Computed values

Within r2SCAN, Ti2CBi2 [No. 166] is found to have a calculated bandgap energy of 0.00 eV.
Within r2SCAN, scheelite-type calcium selenate is found to have a calculated bandgap energy of 4.46 eV.